Computed values

TaPd2, thin (001)-oriented layer, ≈12 Å thick, Pd → Pt substitution at the outermost Pd sites
functional: TM
workfunction: 5.44 eV